Simulation summary

Compound, Case, Method, Remark, Binding energy (positive if bound) relative to 2 separate atoms of interstitial H 5.5 Å into the Si (Fermi level at the VBM of Si) [eV], Binding energy (positive if bound) relative to 2 separate atoms of interstitial H 5.5 Å into the Si (Fermi level at mid-gap of Si) [eV]
V_Si(H)_2 complex in the near-interface region of Si4O5N2 on Si(001), 3.4 Å into the Si from interface 1, r2SCAN meta-GGA, one site in one model; a nearby site is lower; a lower state of another sort isn't counted; a broken-symmetry spin state; not checked against measurements, 3.66, 4.42